According to r2SCAN + T-matrix and Boltzmann transport, a Nb(Si) center in zinc-blende CSi (charge +1, no free-carrier scattering) (remark: this method missed its lab check on dopants that give free carriers; the defect's scattering is probably a little low; may not be converged in the phonon mesh) has a 300 K lattice thermal conductivity at a defect density of 1E17 cm-3 of 502 W m-1 K-1, a 300 K lattice thermal conductivity at a defect density of 1E18 cm-3 of 478 W m-1 K-1, a κL at 300 K with 1 × 10¹⁹ defects/cm³ of 382 W m-1 K-1 and a κ_latt(300 K) at a defect concentration of 1×10²⁰ cm⁻³ of 211 W m-1 K-1.
According to DD-RSH-CAM, a Mo(Y) center in cubic O3Y2 (on the 8a site with 6 O neighbours at a mean 2.28 Å) has a ZPL energy for electron capture by the +2 charge state of 3.79 eV, a relaxation energy E_rel (electron capture, initial charge +2) of 1.19 eV, a mean energy of the phonons coupled to electron capture by a center of charge +2 of 80 meV, a lower bound on the HR factor for electron capture at charge +2 of 14.8, a classical barrier for nonradiative electron capture in the +2 charge state of 1.42 eV and a luminescence band maximum for radiative capture of an electron by the defect with charge +2 of 2.60 eV.
According to ωB97M-V/SMD//B3LYP-D4 with 12 explicit outer waters and a learned potential's vibrations, the aqueous conversion of [Sn(C2H3O2)(OH)3(H2O)2] (octahedral, singlet, ligand bound by 1 carboxyl O) to [Sn(C2H3O2)(OH)3(H2O)] (octahedral, singlet, ligand bound by 2 carboxyl O) (balanced by liquid water; ligand, in any protonation state: acetate) (remark: not checked against measurements; unsure by about 10 kJ/mol) has a ΔG° at 25 °C of 10.0 kJ/mol.
At the r2SCAN on r2SCAN+rVV10 geometries level, a surface W atom (bonded to 10 W, and to C and Co of the adsorbate; level with the adsorbate-free surface's top heavy atom) beside the adsorbed product of the step CoCp(CO)2 → Co(C5H5)(CO)* + CO* on uncovered (110) face of tungsten (coverage 0.88 per nm²) (remark: the product may have lower forms) shows a Q_Bader of W (ground state) of 0.25 e and a final-state partial charge on W from Bader analysis, including the charge of the core hole of -0.35 e.
At the r2SCAN+rVV10 level, HfO2:La (12.5 cat%) in the monoclinic P21/c phase with compensating V_O on 3.12% of sites (clamped to the polar phase's (111) plane at +2% biaxial strain, in its own lowest orientation, one quasi-random Hf28La4O62 cell) shows a Born effective charge Z* of La (average) of 4.29 e, a Born effective charge Z* of Hf (average) of 5.10 e and a Born effective charge Z* of O (average) of -2.58 e.
At the r2SCAN meta-GGA level, an O atom (neighbours Ga at 1.80 Å (which has 4 O), Zn at 1.92 Å (4 O), Zn at 1.94 Å (2 O); 2.68 Å from the defect) at an O vacancy (charge 0; the missing O was bonded to 1 Ga and 2 Zn; nearest metals Zn at 1.4 Å, Zn at 1.6 Å, Ga at 1.6 Å, Zn at 3.5 Å and Ga at 3.6 Å) in InGaZnO4 in a low-density amorphous state at 5.24 g/cm³ (remark: not checked against measurements; a learned potential made the glass; with the core hole its sign may differ) shows an O 1s binding energy shift without final-state effects, relative to the O average in the defect-free film of -0.14 eV and an initial-state ΔBE(O 1s) vs. the same atom without the defect of 0.23 eV.
At the DFT (PBEsol) level, the band of the wag of H bonded to B and Si (mixed with the motion of the slab's own bonds; twist of BH2 bonded to two Si; one mode per cell) at the reacting site after the step B2H6(g) → BH3* + BH3(g) (at the two atoms of one dimer (bare Si and bare Si)) on H/Si(001)-(2×1) (fully covered apart from the reacting sites) (2.4 nm² cell) (remark: not checked against measurements; the product may have lower forms; less sure, as it couples to atoms that were held; rough, from few k-points) shows an in-plane IR intensity per cell (x + y) of 120 km/mol.
At the r2SCAN meta-GGA level, Mg on Al's site next to interstitial H in α-Al2O3 (R-3c) (charge 0, C1 symmetry, local vibrational mode: the 2nd highest of 3, a bend or wag of H across its bond to O) shows a fractional contribution of the defect's hydrogen atom to the kinetic energy of the mode of 0.96 and an inclination to the c axis of the motion of the hydrogen atom in the defect of 59 °.
At the r2SCAN+rVV10 level, tetragonal (P42/nmc) Hf0.5Zr0.5O2 with Ba on 3.12% of the cation sites and compensating vacancies on 1.56% of the O sites (clamped to the polar phase's (111) plane at 0% biaxial strain, in its own lowest orientation, one quasi-random Zr16Hf15BaO63 cell) (remark: the tetragonal cell is distorted, and is tetragonal only on average) shows an average Bader charge of Ba of 1.55 e, an average Bader charge of Hf of 2.73 e, an average Bader charge of Zr of 2.70 e and an average Bader charge of O of -1.36 e.
According to rev-vdW-DF2, the transition-state structure for B diffusing into CoSi2(111) (Si termination) (2.0 B atoms/nm², between its most stable site up to 2.58 Å deep and that 2.58 to 5.16 Å deep) has a lower of the two B vibrational frequencies perpendicular to the path (host atoms fixed) of 325 cm-1 and a B vib. freq. (fixed host, higher of 2 modes ⊥ to path) of 495 cm-1.
According to HSE06 on r2SCAN geometries, an In atom (bonded to 6 O; 3.75 Å from the defect) at an O vacancy holding one H (charge -1; as H on metal; the missing O was bonded to 3 In and 1 Zn; nearest metals Zn at 1.6 Å, In at 2.1 Å, In at 2.2 Å, In at 3.6 Å and In at 3.7 Å) in amorphous oxide with a metal composition of In:Ga:Zn = 4:1:1 (remark: such values missed their lab check, which had only other elements; a learned potential made the glass; it may ionize in a larger cell; metals trap two of the electrons, and in HSE06 such forms are almost never as stable as charge +1; includes a lasting rearrangement of the glass) has a C_Q(¹¹⁵In) of 192 MHz.
At the r2SCAN meta-GGA level, Yb-substituted AlN in the zinc blende structure, with an Yb cation site fraction of 8.33% (stress-free, one quasi-random Al44Yb4N48 cell) (remark: the same calculation in HSE06 missed its lab check; 4f levels left out) shows a calculated E_gap (counting any defect levels) of 3.66 eV.
At the scalar-relativistic MP2 level, the isolated neutral O–Ne diatomic system (lowest electronic state found, relative to the separate atoms) (remark: not checked against measurements) shows a two-body interaction energy at 2.2 Å separation of 0.151 eV, a two-body interaction energy at 2.4 Å separation of 0.055 eV and a two-body interaction energy at 2.6 Å separation of 0.017 eV.
At the ωB97M-V//ωB97X-D3(BJ) level, F⁺ fragment ion production via e⁻ + CHF2Cl → CHFCl + F⁺ + 2e⁻ in the gas phase shows a thermochemical threshold at 0 K of 22.50 eV.
At the ωB97M-V//ωB97X-D3(BJ) level, the gas-phase dissociation AlH2(tBu)⁻ → AlH(tBu) + H⁻ (remark: not checked against measurements) shows a dissociation energy D_0 of 3.11 eV.
At the scalar-relativistic MP2 level, the isolated neutral Hg–Pb diatomic system (lowest electronic state found, head-on collision, by centre-of-mass energy) (remark: not checked against measurements) shows a r_min(E = 300 eV) of 1.075 angstrom.